DFT results

Formula & Space group & Method & Result & measured \\
\hline
Sn₂Te₃ & P4/nmm & r²SCAN+rVV10 & density ρ 6.50 g/cm3; formation energy with respect to competing phases 17 meV per atom; cohesion energy 3.11 eV atom⁻¹; density of states at the Fermi energy 0.38 per eV per atom & - \\
BiIrO₄ & C2/c & DFT (r2SCAN) & density ρ 10.45 g/cm3; formation energy with respect to competing phases 7 meV per atom; cohesion energy 4.50 eV atom⁻¹; density of states at the Fermi energy 0.28 per eV per atom & - \\
In₂HfS₃ & P2₁/m & DFT (r2SCAN) & density ρ 5.50 g/cm3; formation energy with respect to competing phases 28 meV per atom; cohesion energy 4.45 eV atom⁻¹ & - \\
Ti₂SnO₆ & P3̄1m & DFT (r2SCAN) & density ρ 5.32 g/cm3; formation energy with respect to competing phases 45 meV per atom; cohesion energy 6.07 eV atom⁻¹ & - \\
Ca2N & R-3m & optB86b-vdW & density ρ 2.24 g/cm3; formation energy with respect to competing phases -75 meV per atom; density of states at the Fermi energy 0.31 per eV per atom & - \\
KSn(SO4)F & P-1 & r²SCAN+rVV10 & density ρ 3.58 g/cm3; formation energy with respect to competing phases 71 meV per atom; cohesion energy 4.39 eV atom⁻¹ & - \\
Cd5Se4S & Imm2 & r²SCAN+rVV10 & density ρ 5.46 g/cm3; formation energy with respect to competing phases 3 meV per atom; cohesion energy 2.79 eV atom⁻¹ & - \\
Ba₃P₁₄ & P2₁/c & DFT (r2SCAN) & density ρ 3.18 g/cm3; formation energy with respect to competing phases -19 meV per atom; cohesion energy 3.78 eV atom⁻¹ & - \\
Ho5BeS4 & I4/m & DFT (r2SCAN) & density ρ 7.64 g/cm3; density of states at the Fermi energy 0.29 per eV per atom & - \\
Fe5IrSi2 & P-4m2 & DFT (r2SCAN) & density ρ 9.40 g/cm3; formation energy with respect to competing phases 11 meV per atom; cohesion energy 5.27 eV atom⁻¹; density of states at the Fermi energy 0.62 per eV per atom & - \\
Li4Sr2MgSi2N6 & C2/m & DFT (r2SCAN) & density ρ 3.47 g/cm3; formation energy with respect to competing phases 44 meV per atom; cohesion energy 4.34 eV atom⁻¹ & - \\
IrAl₅ & I4/mcm & DFT (r2SCAN) & density ρ 5.47 g/cm3; formation energy with respect to competing phases 10 meV per atom; cohesion energy 4.68 eV atom⁻¹; density of states at the Fermi energy 0.26 per eV per atom & - \\
Sc₅Ga₂Bi & I4/mcm & DFT (r2SCAN) & density ρ 5.41 g/cm3; formation energy with respect to competing phases 2 meV per atom; cohesion energy 4.16 eV atom⁻¹; density of states at the Fermi energy 0.85 per eV per atom & - \\
ScHfGe₄ & Amm2 & DFT (r2SCAN) & density ρ 7.87 g/cm3; formation energy with respect to competing phases -6 meV per atom; cohesion energy 4.86 eV atom⁻¹; density of states at the Fermi energy 0.26 per eV per atom & - \\
HfTe5 & Cmcm & rev-vdW-DF2 & density ρ 6.78 g/cm3; formation energy with respect to competing phases -4 meV per atom; density of states at the Fermi energy 0.07 per eV per atom & density 6.858 g/cm³ (X-ray lattice constants) \\
PrRhIn₄ & Cmcm & r²SCAN+rVV10 & density ρ 8.46 g/cm3; formation energy with respect to competing phases 4 meV per atom; density of states at the Fermi energy 0.31 per eV per atom & - \\
SmCuIn₂ & I4/mmm & DFT (r2SCAN) & density ρ 8.37 g/cm3; formation energy with respect to competing phases 21 meV per atom; density of states at the Fermi energy 0.30 per eV per atom & - \\
OsSbSe & P2₁/c & r²SCAN+rVV10 & density ρ 10.84 g/cm3; formation energy with respect to competing phases -71 meV per atom; cohesion energy 4.94 eV atom⁻¹ & density 10.89 g/cm³ (arsenopyrite type, 298 K, X-ray density) \\
In2TeS2 & I41md & r²SCAN+rVV10 & density ρ 4.52 g/cm3; formation energy with respect to competing phases 36 meV per atom; cohesion energy 3.39 eV atom⁻¹ & - \\
Ni₅Sn & C2/m & DFT (r2SCAN) & density ρ 9.58 g/cm3; formation energy with respect to competing phases 56 meV per atom; cohesion energy 4.45 eV atom⁻¹; density of states at the Fermi energy 1.05 per eV per atom & - \\
Ca(OH)2 & P-3m1 & optB86b-vdW & density ρ 2.31 g/cm3; formation energy with respect to competing phases -38 meV per atom & density 2.23 g/cm³ (portlandite) \\
Er3B5O12 & Pmna & DFT (r2SCAN) & density ρ 6.79 g/cm3; formation energy with respect to competing phases 10 meV per atom & - \\
ZnSnAsP & I2₁2₁2₁ & r²SCAN+rVV10 & density ρ 5.10 g/cm3; formation energy with respect to competing phases 4 meV per atom; cohesion energy 3.18 eV atom⁻¹ & - \\
Ca₂PbSi₃O₉ & P1̄ & DFT (r2SCAN) & density ρ 4.35 g/cm3; formation energy with respect to competing phases -4 meV per atom; cohesion energy 6.06 eV atom⁻¹ & density 4.31 g/cm³ (margarosanite) \\
PbDy₂S₄ & Pnma & hybrid DFT (HSE06) & density ρ 6.34 g/cm3; formation energy with respect to competing phases 8 meV per atom & - \\
MgB & R-3m & DFT (r2SCAN) & density ρ 2.31 g/cm3; formation energy with respect to competing phases 11 meV per atom; cohesion energy 4.08 eV atom⁻¹; density of states at the Fermi energy 0.22 per eV per atom & - \\
Mg₁₄CdZnO₁₆ & P4/mmm & DFT (r2SCAN) & density ρ 4.17 g/cm3; formation energy with respect to competing phases 37 meV per atom; cohesion energy 4.99 eV atom⁻¹ & - \\
MgAl₂Ge₂ & P3̄m1 & optB86b-vdW & density ρ 3.75 g/cm3; formation energy with respect to competing phases -30 meV per atom; density of states at the Fermi energy 0.19 per eV per atom & - \\
CrIrO₄ & Cmmm & DFT (r2SCAN) & density ρ 8.42 g/cm3; formation energy with respect to competing phases 2 meV per atom; cohesion energy 5.24 eV atom⁻¹; density of states at the Fermi energy 0.28 per eV per atom & - \\
macedonite (PTO) & - & r²SCAN+U & density ρ 7.60 g/cm3; formation energy with respect to competing phases -21 meV per atom & density 7.97 g/cm³ (tetragonal perovskite) \\
RbAs & P2₁2₁2₁ & r²SCAN+rVV10 & density ρ 3.94 g/cm3; formation energy with respect to competing phases -22 meV per atom; cohesion energy 2.52 eV atom⁻¹ & - \\
Bi₄CdSe₇ & P3̄m1 & r²SCAN+rVV10 & density ρ 7.43 g/cm3; formation energy with respect to competing phases 3 meV per atom; cohesion energy 3.02 eV atom⁻¹ & - \\